First-principles data

1. a-InGaZnO$_4$ (cooling rate 270 K/ps), Zn atom (bonded to 4 O; 3.82 Å from the defect) at two interstitial H from a split H2 (charge 0; as one H on metal and a hydroxyl; the metals nearest to either H are Zn at 1.7 Å, In at 2.1 Å, Zn at 2.5 Å, Zn at 2.5 Å and In at 2.7 Å): r²SCAN (remark: not checked against measurements; a learned potential made the glass; with the core hole its sign may differ) initial-state Zn 1s binding energy relative to the average for zinc in the defect-free film 0.04 eV, initial-state Zn 1s core-level binding energy shift relative to the same atom in the defect-free structure 0.02 eV
2. non-crystalline In–Ga–Zn oxide with [In]:[Ga]:[Zn] = 1:1:2, Zn atom (bonded to 4 O; 3.59 Å from the defect) at an O vacancy (charge 0; the missing O was bonded to 1 In, 1 Ga and 2 Zn; nearest metals Zn at 1.8 Å, In at 1.9 Å, Zn at 1.9 Å, Ga at 2.5 Å and Zn at 3.4 Å): r²SCAN (remark: not checked against measurements; a learned potential made the glass; with the core hole its sign may differ) initial-state Zn 1s binding energy relative to the average for zinc in the defect-free film -0.38 eV, initial-state Zn 1s core-level binding energy shift relative to the same atom in the defect-free structure -0.06 eV
3. In-Zn-O in the amorphous phase (In:Zn at. ratio 1:5), Zn atom (bonded to 4 O; to 5 O without the defect; 2.29 Å from the defect) at interstitial H (charge -1; as a hydroxyl; nearest metals Zn at 2.3 Å, Zn at 2.3 Å, Zn at 2.5 Å, Zn at 2.5 Å and In at 2.6 Å): r²SCAN (remark: not checked against measurements; a learned potential made the glass; it may ionize in a larger cell; metals trap two of the electrons, and in HSE06 such forms are almost never as stable as charge +1; without the cell's charged background, about 0.2 eV higher per unit of positive charge; with the core hole its sign may differ) initial-state Zn 1s binding energy relative to the average for zinc in the defect-free film -0.10 eV, initial-state Zn 1s core-level binding energy shift relative to the same atom in the defect-free structure 0.18 eV
4. amorphous Ga-Zn oxide (Ga:Zn = 2:1), Zn atom (bonded to 4 O; 3.55 Å from the defect) at an O vacancy with one H 2.5 Å away (charge -1; as H on metal; the missing O was bonded to 2 Ga and 2 Zn; the metals nearest to the vacant site are Zn at 1.6 Å, Ga at 2.1 Å, Ga at 2.2 Å, Zn at 2.4 Å and Ga at 3.6 Å): r²SCAN (remark: not checked against measurements; a learned potential made the glass; metals trap two of the electrons; without the cell's charged background, about 0.2 eV higher per unit of positive charge; with the core hole its sign may differ) initial-state Zn 1s binding energy relative to the average for zinc in the defect-free film -0.19 eV, initial-state Zn 1s core-level binding energy shift relative to the same atom in the defect-free structure 0.01 eV
5. In-Zn-O in the amorphous phase (In:Zn at. ratio 1:2), Zn atom (bonded to 4 O; 2.88 Å from the defect) at interstitial H (charge +1; as a hydroxyl; nearest metals Zn at 2.4 Å, Zn at 2.4 Å, Zn at 2.5 Å, Zn at 2.6 Å and In at 2.6 Å): r²SCAN (remark: not checked against measurements; a learned potential made the glass; without the cell's charged background, about 0.2 eV higher per unit of positive charge; with the core hole its sign may differ) initial-state Zn 1s binding energy relative to the average for zinc in the defect-free film 0.11 eV, initial-state Zn 1s core-level binding energy shift relative to the same atom in the defect-free structure 0.17 eV
6. amorphous In-Ga-Zn oxide (In:Ga:Zn = 1:2:1), Zn atom (bonded to 5 O; 2.29 Å from the defect) at interstitial H (charge -1; as H on metal; nearest metals Ga at 1.5 Å, Zn at 2.3 Å, Ga at 3.1 Å, Ga at 3.2 Å and Ga at 3.2 Å): r²SCAN (remark: not checked against measurements; a learned potential made the glass; usually not the lowest form at this charge; without the cell's charged background, about 0.2 eV higher per unit of positive charge; with the core hole its sign may differ) initial-state Zn 1s binding energy relative to the average for zinc in the defect-free film -0.55 eV, initial-state Zn 1s core-level binding energy shift relative to the same atom in the defect-free structure 0.11 eV
7. In-Zn-O in the amorphous phase (In:Zn at. ratio 1:3), Zn atom (bonded to 4 O; 2.67 Å from the defect) at an O vacancy (charge +2; the missing O was bonded to 1 In and 3 Zn; nearest metals Zn at 2.4 Å, In at 2.4 Å, Zn at 2.5 Å, Zn at 2.7 Å and Zn at 2.9 Å): r²SCAN (remark: not checked against measurements; a learned potential made the glass; without the cell's charged background, about 0.2 eV higher per unit of positive charge; with the core hole its sign may differ) initial-state Zn 1s binding energy relative to the average for zinc in the defect-free film 0.53 eV, initial-state Zn 1s core-level binding energy shift relative to the same atom in the defect-free structure 0.56 eV
8. amorphous In-Ga-Zn oxide (In:Ga:Zn = 1:1:4), Zn atom (bonded to 5 O; to 6 O without the defect; 2.62 Å from the defect) at an O vacancy with one H 4.2 Å away (charge -1; as H on metal; the missing O was bonded to 1 In and 3 Zn; the metals nearest to the vacant site are Ga at 1.5 Å, In at 1.8 Å, Zn at 2.5 Å, Zn at 2.6 Å and Zn at 3.3 Å): r²SCAN (remark: not checked against measurements; a learned potential made the glass; metals trap two of the electrons, and in HSE06 such forms are almost never as stable as charge +1; without the cell's charged background, about 0.2 eV higher per unit of positive charge; with the core hole its sign may differ) initial-state Zn 1s binding energy relative to the average for zinc in the defect-free film -0.15 eV, initial-state Zn 1s core-level binding energy shift relative to the same atom in the defect-free structure -0.15 eV
9. non-crystalline In–Ga–Zn oxide with [In]:[Ga]:[Zn] = 5:1:3, Zn atom (bonded to 4 O; 3.76 Å from the defect) at an O vacancy holding one H (charge -1; as H on metal; the missing O was bonded to 3 In and 1 Zn; nearest metals In at 2.0 Å, In at 2.0 Å, Zn at 2.3 Å, In at 2.5 Å and In at 3.7 Å): r²SCAN (remark: not checked against measurements; a learned potential made the glass; it may ionize in a larger cell; metals trap two of the electrons, and in HSE06 such forms are almost never as stable as charge +1; without the cell's charged background, about 0.2 eV higher per unit of positive charge; with the core hole its sign may differ) initial-state Zn 1s binding energy relative to the average for zinc in the defect-free film 0.03 eV, initial-state Zn 1s core-level binding energy shift relative to the same atom in the defect-free structure 0.02 eV
10. non-crystalline In–Ga–Zn oxide with [In]:[Ga]:[Zn] = 1:3:2, Zn atom (neighbours O at 1.94, 1.94, 1.99 and 2.15 Å; nearest metal Ga at 2.98 Å), quenched, defect-free, sample ID 8: r²SCAN (remark: not checked against measurements; a learned potential made the glass) initial-state Zn 1s binding energy relative to the average for zinc in the defect-free film 0.14 eV
11. amorphous In-Ga-Zn oxide (In:Ga:Zn = 1:3:6), Zn atom (bonded to 4 O; 3.32 Å from the defect) at an O vacancy with one H 3.7 Å away (charge -1; as H on metal; the missing O was bonded to 1 Ga and 3 Zn; the metals nearest to the vacant site are Ga at 1.3 Å, Ga at 1.7 Å, Zn at 2.3 Å, Zn at 3.3 Å and Zn at 3.4 Å): r²SCAN (remark: not checked against measurements; a learned potential made the glass; metals trap two of the electrons, and in HSE06 such forms are almost never as stable as charge +1; without the cell's charged background, about 0.2 eV higher per unit of positive charge; with the core hole its sign may differ) initial-state Zn 1s binding energy relative to the average for zinc in the defect-free film 0.15 eV, initial-state Zn 1s core-level binding energy shift relative to the same atom in the defect-free structure -0.20 eV
12. Ga-Zn-O in the amorphous phase (Ga:Zn at. ratio 1:1), Zn atom (bonded to 4 O; 3.72 Å from the defect) at an O vacancy holding two H (charge 0; as two H on metals; the missing O was bonded to 2 Ga and 1 Zn; nearest metals Ga at 1.8 Å, Ga at 2.1 Å, Zn at 2.1 Å, Ga at 3.5 Å and Zn at 3.7 Å): r²SCAN (remark: not checked against measurements; a learned potential made the glass; with the core hole its sign may differ) initial-state Zn 1s binding energy relative to the average for zinc in the defect-free film 0.40 eV, initial-state Zn 1s core-level binding energy shift relative to the same atom in the defect-free structure -0.09 eV
13. non-crystalline In–Ga–Zn oxide with [In]:[Ga]:[Zn] = 5:1:6, Zn atom (bonded to 4 O; 2.86 Å from the defect) at an O vacancy holding one H (charge +1; as H on metal; the missing O was bonded to 2 In and 2 Zn; nearest metals In at 1.8 Å, In at 2.1 Å, Zn at 2.4 Å, Zn at 2.7 Å and Zn at 2.9 Å): r²SCAN (remark: not checked against measurements; a learned potential made the glass; includes a lasting rearrangement of the glass; without the cell's charged background, about 0.2 eV higher per unit of positive charge; with the core hole its sign may differ) initial-state Zn 1s binding energy relative to the average for zinc in the defect-free film -0.12 eV, initial-state Zn 1s core-level binding energy shift relative to the same atom in the defect-free structure -0.09 eV
14. amorphous In-Zn oxide (In:Zn = 2:1), Zn atom (bonded to 4 O and 1 H; to 4 O without the defect; 1.74 Å from the defect) at an O vacancy holding one H (charge -1; as H on metal; the missing O was bonded to 2 In and 1 Zn; nearest metals In at 1.4 Å, In at 2.0 Å, Zn at 3.1 Å, Zn at 3.2 Å and In at 3.7 Å): r²SCAN (remark: not checked against measurements; a learned potential made the glass; metals trap two of the electrons, and in HSE06 such forms are almost never as stable as charge +1; includes a lasting rearrangement of the glass; without the cell's charged background, about 0.2 eV higher per unit of positive charge; with the core hole its sign may differ) initial-state Zn 1s binding energy relative to the average for zinc in the defect-free film 0.37 eV, initial-state Zn 1s core-level binding energy shift relative to the same atom in the defect-free structure 0.26 eV
15. amorphous In-Ga-Zn oxide (In:Ga:Zn = 2:1:3), Zn atom (bonded to 4 O; 3.57 Å from the defect) at an O vacancy (charge +2; the missing O was bonded to 2 In and 2 Zn; nearest metals Zn at 2.1 Å, In at 2.3 Å, In at 2.3 Å, Zn at 2.4 Å and Zn at 3.5 Å): r²SCAN (remark: not checked against measurements; a learned potential made the glass; without the cell's charged background, about 0.2 eV higher per unit of positive charge; with the core hole its sign may differ) initial-state Zn 1s binding energy relative to the average for zinc in the defect-free film 0.19 eV, initial-state Zn 1s core-level binding energy shift relative to the same atom in the defect-free structure 0.02 eV
16. amorphous In-Ga-Zn oxide (In:Ga:Zn = 2:1:2), Zn atom (bonded to 4 O; 3.11 Å from the defect) at interstitial H (charge -1; as a hydroxyl; nearest metals Zn at 2.5 Å, In at 2.7 Å, In at 2.8 Å, In at 3.0 Å and Zn at 3.1 Å): r²SCAN (remark: not checked against measurements; a learned potential made the glass; metals trap two of the electrons, and in HSE06 such forms are almost never as stable as charge +1; includes a lasting rearrangement of the glass; without the cell's charged background, about 0.2 eV higher per unit of positive charge; with the core hole its sign may differ) initial-state Zn 1s binding energy relative to the average for zinc in the defect-free film -0.27 eV, initial-state Zn 1s core-level binding energy shift relative to the same atom in the defect-free structure 0.13 eV
17. non-crystalline In–Ga–Zn oxide with [In]:[Ga]:[Zn] = 3:2:1, Zn atom (bonded to 4 O; 2.71 Å from the defect) at interstitial H (charge +1; as a hydroxyl; nearest metals Zn at 2.4 Å, In at 2.5 Å, Zn at 2.5 Å, Ga at 2.6 Å and Zn at 2.7 Å): r²SCAN (remark: not checked against measurements; a learned potential made the glass; without the cell's charged background, about 0.2 eV higher per unit of positive charge; with the core hole its sign may differ) initial-state Zn 1s binding energy relative to the average for zinc in the defect-free film 0.57 eV, initial-state Zn 1s core-level binding energy shift relative to the same atom in the defect-free structure 0.28 eV
18. non-crystalline In–Ga–Zn oxide with [In]:[Ga]:[Zn] = 10:1:1, Zn atom (bonded to 4 O; 3.07 Å from the defect) at an O vacancy (charge +2; the missing O was bonded to 3 In and 1 Zn; nearest metals In at 2.0 Å, Zn at 2.2 Å, In at 2.2 Å, In at 2.9 Å and Zn at 3.1 Å): r²SCAN (remark: not checked against measurements; a learned potential made the glass; includes a lasting rearrangement of the glass; without the cell's charged background, about 0.2 eV higher per unit of positive charge; with the core hole its sign may differ) initial-state Zn 1s binding energy relative to the average for zinc in the defect-free film 0.36 eV, initial-state Zn 1s core-level binding energy shift relative to the same atom in the defect-free structure 0.08 eV
19. amorphous In-Zn oxide (In:Zn = 1:1), Zn atom (bonded to 5 O; 2.54 Å from the defect) at interstitial H (charge +1; as a hydroxyl; nearest metals Zn at 2.5 Å, Zn at 2.5 Å, Zn at 2.5 Å, In at 2.7 Å and In at 2.8 Å): r²SCAN (remark: not checked against measurements; a learned potential made the glass; includes a lasting rearrangement of the glass; without the cell's charged background, about 0.2 eV higher per unit of positive charge; with the core hole its sign may differ) initial-state Zn 1s binding energy relative to the average for zinc in the defect-free film -0.05 eV, initial-state Zn 1s core-level binding energy shift relative to the same atom in the defect-free structure 0.15 eV
20. non-crystalline In–Ga–Zn oxide with [In]:[Ga]:[Zn] = 2:3:1, Zn atom (bonded to 4 O; 3.02 Å from the defect) at interstitial H (charge -1; as a hydroxyl; nearest metals Ga at 2.3 Å, In at 2.8 Å, In at 2.8 Å, In at 2.9 Å and Ga at 2.9 Å): r²SCAN (remark: not checked against measurements; a learned potential made the glass; metals trap two of the electrons, and in HSE06 such forms are almost never as stable as charge +1; includes a lasting rearrangement of the glass; without the cell's charged background, about 0.2 eV higher per unit of positive charge; with the core hole its sign may differ) initial-state Zn 1s binding energy relative to the average for zinc in the defect-free film -0.23 eV, initial-state Zn 1s core-level binding energy shift relative to the same atom in the defect-free structure 0.16 eV
21. Ga-Zn-O in the amorphous phase (Ga:Zn at. ratio 1:2), Zn atom (bonded to 4 O; 3.43 Å from the defect) at interstitial H (charge -1; as H on metal; nearest metals Zn at 1.6 Å, Zn at 1.7 Å, Zn at 2.0 Å, Zn at 2.7 Å and Zn at 3.4 Å): r²SCAN (remark: not checked against measurements; a learned potential made the glass; usually not the lowest form at this charge; without the cell's charged background, about 0.2 eV higher per unit of positive charge; with the core hole its sign may differ) initial-state Zn 1s binding energy relative to the average for zinc in the defect-free film -0.24 eV, initial-state Zn 1s core-level binding energy shift relative to the same atom in the defect-free structure -0.21 eV
22. non-crystalline In–Ga–Zn oxide with [In]:[Ga]:[Zn] = 3:1:2, Zn atom (bonded to 5 O; 3.06 Å from the defect) at an O vacancy holding two H (charge 0; as two H on metals; the missing O was bonded to 2 In, 1 Ga and 1 Zn; nearest metals In at 2.0 Å, In at 2.2 Å, Ga at 2.3 Å, Zn at 2.8 Å and Ga at 3.3 Å): r²SCAN (remark: not checked against measurements; a learned potential made the glass; includes a lasting rearrangement of the glass; with the core hole its sign may differ) initial-state Zn 1s binding energy relative to the average for zinc in the defect-free film -0.13 eV, initial-state Zn 1s core-level binding energy shift relative to the same atom in the defect-free structure 0.39 eV
23. Ga-Zn-O in the amorphous phase (Ga:Zn at. ratio 1:5), Zn atom (neighbours O at 1.90, 1.92 and 2.00 Å; H at 1.69 Å; nearest metal Zn at 2.77 Å; 1.69 Å from the defect) at interstitial H (charge -1; as H on metal; nearest metals Zn at 1.7 Å, Ga at 1.8 Å, Zn at 2.2 Å, Zn at 3.0 Å and Zn at 3.1 Å): r²SCAN (remark: not checked against measurements; a learned potential made the glass; usually not the lowest form at this charge; without the cell's charged background, about 0.2 eV higher per unit of positive charge; with the core hole its sign may differ) initial-state Zn 1s binding energy relative to the average for zinc in the defect-free film 0.16 eV, initial-state Zn 1s core-level binding energy shift relative to the same atom in the defect-free structure 0.12 eV
24. non-crystalline In–Ga–Zn oxide with [In]:[Ga]:[Zn] = 4:1:1, Zn atom (bonded to 4 O and 1 H; to 4 O without the defect; 1.84 Å from the defect) at interstitial H (charge -1; as H on metal; nearest metals Ga at 1.6 Å, Zn at 1.8 Å, In at 2.5 Å, Zn at 2.7 Å and Ga at 3.1 Å): r²SCAN (remark: not checked against measurements; a learned potential made the glass; usually not the lowest form at this charge; includes a lasting rearrangement of the glass; without the cell's charged background, about 0.2 eV higher per unit of positive charge; with the core hole its sign may differ) initial-state Zn 1s binding energy relative to the average for zinc in the defect-free film -0.07 eV, initial-state Zn 1s core-level binding energy shift relative to the same atom in the defect-free structure 0.13 eV